Calculations on a neutral Sn-on-Ni antisite in NiAlSn in F-43m (24-atom cell) with r2SCAN yield a mean radial shift ⟨Δr⟩ of the defect's first neighbours (negative if inward) of 0.246 Å and a largest displacement of a host atom of 0.255 Å.